Simulation summary

## AlHg2AgSe4 (#82)
hybrid DFT (HSE06) results
formation energy per atom: -0.53 eV atom⁻¹

## ScYS2 (#166)
DFT (r2SCAN) results
formation energy per atom: -2.17 eV atom⁻¹

## NbCuO3F (#2)
r²SCAN+U results
formation energy per atom: -2.35 eV atom⁻¹

## Cu3AsS4 (#31)
hybrid DFT (HSE06) results
formation energy per atom: -0.30 eV atom⁻¹
lab value: formation enthalpy = -179 kJ/mol (enargite, 298.15 K)

## Er4Pd7Ga6 (Im-3m)
DFT (r2SCAN) results
formation energy per atom: -0.90 eV atom⁻¹

## LiSrGa4 (P-6m2)
DFT (r2SCAN) results
formation energy per atom: -0.45 eV atom⁻¹

## Mo2PrSi2C (#123)
r²SCAN+rVV10 results
formation energy per atom: -0.49 eV atom⁻¹

## In2Ir4EuGe4 (#121)
DFT (r2SCAN) results
formation energy per atom: -0.56 eV atom⁻¹

## ScO3H3 (#148)
DFT (r2SCAN) results
formation energy per atom: -2.06 eV atom⁻¹
lab value: ScO3H3 (Im-3): formation enthalpy = -1363.6 kJ/mol (298 K)

## SnAu2Mg7 (#139)
DFT (r2SCAN) results
formation energy per atom: -0.36 eV atom⁻¹

## PbCl2-type ThS2 (Pnma)
optB86b-vdW results
formation energy per atom: -2.13 eV atom⁻¹
lab value: formation enthalpy = -626.3 kJ/mol (298 K)

## Co7Mn (#139)
DFT (r2SCAN) results
formation energy per atom: -0.06 eV atom⁻¹

## TiV2C2 (Immm)
DFT (r2SCAN) results
formation energy per atom: -0.73 eV atom⁻¹

## La2O2Te (#164)
DFT (r2SCAN) results
formation energy per atom: -3.20 eV atom⁻¹

## HoAsO4 (#141)
DFT (r2SCAN) results
formation energy per atom: -2.65 eV atom⁻¹

## Pt2AgSe3 (#164)
hybrid DFT (HSE06) results
formation energy per atom: -0.43 eV atom⁻¹